Li$_{3}$Zr$_{3}$Rh$_{3}$Sn$_{2}$Si [No. 44] by r2SCAN+rVV10 with the gap of HSE06, with independent particles → maximum principal index of refraction at λ = 1550 nm 4.08
NdSmO$_{3}$ [No. 148] by HSE06+D3 (remark: 4f levels left out) → calculated smallest direct gap 5.76 eV
In2SbTe4 [R-3m] by rVV10 → calculated E$_{gap}$ 0.00 eV
NaLi$_{2}$Ca$_{3}$Mg$_{3}$SbAs$_{2}$Te$_{3}$ [No. 157] by MPB, on r2SCAN with the gap of HSE06 → minimum waveguide pitch (two guides, λ = 532 nm) 453 nm
AgTaTe$_{2}$ [No. 186] by r2SCAN+rVV10 → volume 24.6 Å³ per atom
Pt$_{2}$Si [No. 225] by DFT-r2SCAN → magnetization M 0.00 μB per atom
La$_{4}$PtCTe$_{2}$ [No. 166] by DFT-r2SCAN → density ρ 7.26 g/cc, energy above the lowest-energy combination of other phases 88 meV/atom, cohesive energy of the solid 5.44 eV per atom, total DOS at the Fermi energy 0.19 per eV per atom
LaAlN$_{2}$ [No. 61] by DFT-HSE06 → calculated smallest direct gap 3.11 eV, density ρ 5.42 g/cc
NaAgIn2Se4 [R-3m], temperature: 300 by r2SCAN+rVV10 → highest principal lattice thermal conductivity (LTC) at 300 K from an r2SCAN phonon BTE calculation 1.32 W/mK, average lattice thermal conductivity κ$_{L}$ at 300 K without isotope scattering (Boltzmann transport equation, r2SCAN) 1.09 W/mK, four-phonon contribution to the total scattering rate of heat-carrying phonons at 300 K (BTE, r2SCAN) 13.9 %, phonon mean free path at which the normalized cumulative κ$_{L}$ reaches 0.5 (BTE with r2SCAN, T = 300 K) 3.2 nm, κ$_{lat}$ along the a axis at 300 K from the phonon Boltzmann equation in r2SCAN 1.32 W/mK, lattice thermal conductivity along the b axis at 300 K (BTE, r2SCAN) 1.32 W/mK
Ni5Mn3O12 [R-3] by r2SCAN+U → G 108 GPa, Young's modulus 276 GPa
ThBiSb [I4/mmm] by DFT-PBEsol → density ρ 10.41 g/cc, energy above the lowest-energy combination of other phases 28 meV/atom, total DOS at the Fermi energy 0.33 per eV per atom
KTcO3 [Pm-3m] by r2SCAN+rVV10 → incompressibility 206 GPa
Mg$_{2}$RuH$_{4}$ [No. 63] by GW (G0W0@r2SCAN) → calculated E$_{gap}$ 2.03 eV
Sc2HfN3 [P-3m1] by r2SCAN, from the optical spectrum → intraband plasma frequency 5.36 eV
Sr$_{2}$MgTeO$_{6}$(101) surface [No. 87] by DFT-r2SCAN → surface energy per unit area 1.37 J m-2
Al5Sb3Te3 [Pmm2] by r2SCAN+rVV10 → G 23 GPa, Young's modulus 59 GPa
Be$_{2}$GeO$_{4}$ [No. 122] by DFT-r2SCAN → calculated E$_{gap}$ 4.74 eV
Mn$_{2}$Si [No. 129] by DFT-r2SCAN → magnetization M 0.00 μB per atom
CaY$_{4}$Ni$_{2}$Bi [No. 140] by DFT-r2SCAN → magnetization M 0.00 μB per atom
orthorhombic SnSe [No. 62], temperature: 300 by derived from AMSET without the carriers' screening of phonons (r2SCAN's bands fitted to HSE06's, with spin-orbit coupling), and from the phonons' Boltzmann equation (r2SCAN+rVV10) → maximum n-type thermoelectric figure of merit at 600 K (κ$_{L}$ scaled from 300 K) 0.58
LiVS$_{2}$ [No. 157], spin polarisation off by r2SCAN+rVV10 → density ρ 3.43 g/cc, cohesive energy of the solid 4.49 eV per atom
CaTm$_{5}$MgS$_{8}$ [No. 71] by r2SCAN, from the optical spectrum → intraband plasma frequency 4.15 eV
Si$_{2}$CN$_{4}$ [No. 176] by DFT-HSE06 → calculated smallest direct gap 3.75 eV
V$_{3}$N [No. 20] by DFT-r2SCAN → incompressibility 242 GPa